{"compound": "aqueous [Pb(SO4)(H2O)3]", "system": "distorted seesaw, singlet, ligand bound by 1 sulfuryl O; ligand, in any protonation state: sulfate", "method": "B3LYP-D4/C-PCM with no outer waters", "bond length from Pb to the ligand's sulfuryl O [Å]": 2.384, "shortest bond distance between lead and an aqua ligand [Å]": 2.499, "longest Pb–OH2 bond length [Å]": 2.610}